Simulation summary

## rocksalt tin(II) telluride (Fm-3m), V_{Sn}⁰ defect, supercell size: 32 atoms
DFT-PBE results
average outward breathing displacement of the defect's nearest neighbours: 0.024 Å
max. displacement of host atoms: 0.048 Å